{"compound": "ordered Hf0.25Ti0.75O2", "space_group": "P-4m2, #115", "system": "[110], [001] shear strain component = +2.25%", "method": "PBE", "shear component of the stress tensor [GPa]": 0.864}
{"compound": "Sr3HfTi2O9", "space_group": "P4/mmm", "system": "+6.75% shear strain between [100] and [001]", "method": "MACE-MPA-0 (machine-learned potential)", "shear component of the stress tensor [GPa]": 6.544}
{"compound": "Ba3ZrTi2O9", "space_group": "P4/mmm, #123", "system": "[110], [001] shear strain component = +1.5%", "method": "MACE-MPA-0 (machine-learned potential)", "shear component of the stress tensor [GPa]": 1.415}